Simulation summary

* Al₂O₃(11̄02) (α phase, clean surface), etch step *Al + *OH + HCl(g) → *Al-Cl + H2O(g) (HCl turning OH into H2O; once the site has reacted with 1 HCl), 1.22 nm² cell: r²SCAN+rVV10 (remark: the saddle covers only a later part of the step) zero-point correction to the activation barrier (from the adsorbed state) -0.05 eV, zero-point correction to the transition-state energy (relative to the separated reactants) 0.01 eV
* bare rutile TiO2(110), recoil ejection of Ti from the surface, kick along the outward normal to the Ti atom, which has 5 Ti-O bonds to the surface and lies 1.44 Å below the highest atom, 1.15 nm² cell at 0 K, one trajectory after a recoil of 27.24 eV: r²SCAN molecular dynamics force pulling the Ti back (at 5.21 fs) 4.10 eV/Å, force pulling the Ti back (at 10.64 fs) 6.84 eV/Å, force pulling the Ti back (at 15.49 fs) 9.54 eV/Å, force pulling the Ti back (at 22.06 fs) 8.73 eV/Å, force pulling the Ti back (at 28.35 fs) 5.59 eV/Å, force pulling the Ti back (at 36.95 fs) 5.32 eV/Å
* interstitial oxygen near the interface between amorphous ZrO₂ and the underlying amorphous Al₂O₃, 2.7 Å into the amorphous Al2O3 from interface 1, bonded to 1 Al + 1 O at charge +2, bonded to 2 Al + 1 Zr at charge -2: TASK (remark: one site in one model; the same calculation in HSE06 missed its lab check) effective correlation energy U (charge +1) -0.18 eV
* zinc-blende GaAs (F-43m), N migration by the interstitial mechanism, path: the lowest for long-range travel, charge -1: DFT (PBEsol) (remark: the same calculation in r2SCAN missed its lab check) migration volume (positive if pressure raises the barrier) 5.2 Å³, slope of the migration barrier with tensile biaxial strain in the (001) plane (minimum over orientations) -45 meV/%, slope of the migration barrier with tensile biaxial strain in the (001) plane (maximum over orientations) 16 meV/%, slope of the migration barrier with tensile strain under uniaxial stress along [110] (minimum over orientations) -33 meV/%, slope of the migration barrier with tensile strain under uniaxial stress along [110] (maximum over orientations) 48 meV/%
* gaseous MoO2Cl(NH2), name: amidochlorodioxomolybdenum: binary-encounter-Bethe (BEB) theory on G0W0 levels//ωB97X-D3(BJ) (remark: not checked against measurements) electron-impact ionization rate coefficient (Maxwellian electrons, kT = 2 eV) 1.8e-16 m³/s, electron-impact ionization rate coefficient (Maxwellian electrons, kT = 3 eV) 1.9e-15 m³/s, electron-impact ionization rate coefficient (Maxwellian electrons, kT = 5 eV) 1.4e-14 m³/s, electron-impact ionization rate coefficient (Maxwellian electrons, kT = 10 eV) 8.3e-14 m³/s
* CoSi2 (Fm-3m), added C atom, having taken the site of one Co, which it pushed off: DFT (PBEsol) (remark: not checked against measurements; probably only metastable against splitting into two defects) formation energy relative to that of C's most stable site (extreme Co-rich limit, where a native defect costs no energy) 0.37 eV, formation energy relative to that of C's most stable site (extreme Si-rich limit, where a native defect costs no energy) 1.23 eV, formation energy relative to that of C's most stable site (chemical potentials midway between their two extremes) 0.80 eV
* gaseous Ga(O2CH), name: (formato)gallium: binary-encounter-Bethe (BEB) theory on G0W0 levels//ωB97X-D3(BJ) (remark: this method missed its lab check) peak total electron-impact ionization cross section 8.44 Å²
* the gas-phase oxidative addition NiCl2 + CH4 → NiH(CH3)Cl2: ωB97M-V//ωB97X-D3(BJ) (remark: this method missed its lab check on activation energies) activation enthalpy at 298 K (from separated reactants, triplet path) 281.4 kJ/mol
* diamond cubic Si, defect pair of sulfur on a lattice site and tin on a lattice site (SSi–SnSi), charge +1, spin 1/2, about C3v symmetry, nucleus: S with 3 Si at 2.41 to 2.42 Å and 1 Sn at 2.65 Å, part of the defect, 2.41 Å from the atom with the most spin: hybrid DFT (HSE06) (remark: probably depends on the cell's size; the isotropic part lacks core polarization) isotropic ³³S hyperfine coupling a 305 MHz, axial ³³S hyperfine coupling b (A∥ = a + 2b) 1.26 MHz
* bare hexagonal La₂O₃(0001), band of the rock of CH3 bonded to Si (the higher in wavenumber of 2 such; 2 modes per cell) at the reacting site after the step SiMe3(NMe2) → SiMe3* + NMe2*, 1.2 nm² cell: rev-vdW-DF2 (remark: not checked against measurements; the product may have lower forms) infrared intensity (per cell, field normal to the surface) 0.7 km/mol
* crystalline In(acac)3, molecular crystal, space group P21/c, 4 formula units per primitive cell, hypothetical packing copied from the Cr analogue: r²SCAN+rVV10//rev-vdW-DF2 (remark: the same calculation in rev-vdW-DF2 missed its lab check on differences between like compounds; melting and decomposition are ignored; a very soft mode may overstate the entropy and pressure) log10 of the vapor pressure in Pa (75 °C) -0.8, log10 of the vapor pressure in Pa (125 °C) 1.8, log10 of the vapor pressure in Pa (175 °C) 3.9
* surface reaction Al(C₂H₅)₃(ads) → Al(C₂H₅)₂(ads) + C₂H₅(ads) on Al/Rh-terminated RhAl(110) with preadsorbed Rh at a coverage of 15.8 nm⁻², 1.01 nm² cell: harmonic transition-state theory on RPBE//rev-vdW-DF2 (remark: an adsorbed state may be short-lived; it may split as it lands; may be too fast, as any rise to the separated fragments isn't counted) log10 of the forward rate constant in s⁻¹ (200 °C) 12.1, log10 of the forward rate constant in s⁻¹ (300 °C) 12.2, log10 of the forward rate constant in s⁻¹ (400 °C) 12.3